Simulation summary

## gas-phase dissociative ionization e⁻ + CrO2(NMe2)2 → CrO(NMe2)2 + O⁺ + 2 e⁻
B2GP-PLYP-D3(BJ)//ωB97X-D3(BJ) results
remark: not checked against measurements; the double hybrid and the other functionals disagree; spin-contaminated
thermochemical threshold at 0 K: 20.42 eV

## gas-phase dissociative electron attachment e⁻ + Hf(NHtBu)(OMe)3 → Hf(NHtBu)(OMe)2 + OCH3⁻
PBE0-D3(BJ)//ωB97X-D3(BJ) results
remark: not checked against measurements
thermochemical threshold at 0 K: 3.54 eV

## gas-phase dissociative ionization e⁻ + CoCp(PMe3) → Co(PMe3)⁺ + Cp + 2 e⁻
ωB97M-V//ωB97X-D3(BJ) results
remark: not checked against measurements
thermochemical threshold at 0 K: 9.08 eV

## gas-phase dissociative ionization e⁻ + Mo(CO)(PMe3) → Mo(PMe3)⁺ + CO + 2 e⁻
CCSD(T)//ωB97X-D3(BJ) results
remark: not checked against measurements; some of this molecule's thresholds have a large triples correction
thermochemical threshold at 0 K: 6.59 eV